Calculated properties

ωB97M-V//ωB97X-D3(BJ) predicts that the GeHBr⁻ + H dissociation channel of isolated GeH₂Br⁻ (remark: not checked against measurements) has an energy of dissociation at 0 K of 2.93 eV.

HSE06 (partly with r2SCAN force constants) + T-matrix and Boltzmann transport predicts that Te on As's site in zinc-blende InAs (space group F-43m) (charge +1, no free-carrier scattering, 1e20 defects/cm³, 300 K, relaxation-time approximation) (remark: the same calculation in r2SCAN missed its lab check on dopants that give free carriers; the defect's scattering is probably a little low) has a frequency up to which the spectral thermal conductivity integrates to 50% of κ_lat of 1.0 THz and a phonon mean-free-path threshold below which 50% of heat conduction occurs of 430 nm.

rev-vdW-DF2 gives Ni_6/m-HfO₂(1̄11) (clean surface) (lowest form found, unreacted with the surface) (remark: the same calculation in r2SCAN+rVV10 missed its lab check; rests on an intact structure that is metastable against reacting with the surface) a cluster binding energy per atom vs. separated adatoms on the surface (positive = bound) of 1.47 eV and an energy required to detach a single atom from the cluster onto the bare surface as an isolated adatom of 1.58 eV.

CCSD(T)//ωB97X-D3(BJ) gives gaseous Te(tBu)F (name: (tert-butyl)fluorotellurium) (remark: not checked against measurements) an ionisation energy (vertical) of 8.21 eV, an adiabatic ionization potential of 8.13 eV, a vertical EA of 0.23 eV, an adiabatic electron affinity of 0.96 eV and a VDE (anion) of 1.86 eV.

HSE06 ΔSCF on r2SCAN geometries predicts that the O atom (of those within 4 Å) whose 1s level changes most at an O vacancy holding one H (charge -1; with two electrons trapped on metals) in amorphous In-Ga-Zn-O (In:Ga:Zn = 10:1:1) (remark: not checked against measurements; a learned potential made the glass; without the cell's charged background, about 0.2 eV higher per unit of positive charge; most sites may ionize in a larger cell; some sites include a lasting rearrangement of the glass; most sites are probably less stable than at charge +1) has an O 1s ⟨ΔE_b⟩ over 9 sites (zero at the mean O binding energy of the film without defects) of -0.24 eV, a minimum ΔE_B(O 1s) over 9 sites, referenced to the mean for O in the defect-free film of -0.80 eV and an O 1s core-level binding energy shift relative to the O average in the defect-free film (maximum over 9 sites) of 0.33 eV.

ωB97M-V//ωB97X-D3(BJ) gives the gas-phase dissociative ionization e⁻ + HfF3Cl → HfF3 + Cl⁺ + 2 e⁻ (remark: not checked against measurements) a thermodynamic energy threshold E_thr at 0 K of 18.32 eV.

optB88-vdW//rev-vdW-DF2 gives CpH adsorbed on Ru/Si-terminated CsCl-type RuSi(110) (remark: the same calculation in rev-vdW-DF2 missed its lab check on binding energies) an adsorption Gibbs free energy ΔG_ads(T, p) at T = 200 °C and p = 10 Pa, harmonic approximation of 0.12 eV, an adsorption Gibbs free energy ΔG_ads(T, p) at T = 300 °C and p = 10 Pa, harmonic approximation of 0.41 eV and an adsorption Gibbs free energy ΔG_ads(T, p) at T = 400 °C and p = 10 Pa, harmonic approximation of 0.68 eV.

ωB97X-D3(BJ) gives gaseous SiF2(OEt) (name: ethoxodifluorosilicon) a zero-point energy correction of 2.103 eV.